DFT results

* Ba1 Mo1 O3 in Pm-3m, on the lattice of BaBiO3: DFT-PBE density of states within about 0.2 eV of the Fermi level 0.613 states/eV per atom
* Hg4SSeTe2 in P-42m: Stillinger-Weber (force field) shear modulus (Hill average) 16.55 GPa, Young's modulus (Hill average) 44.62 GPa, elastic constant C11 65.02 GPa, elastic constant C12 39.28 GPa, elastic constant C13 41.48 GPa, elastic constant C33 66.59 GPa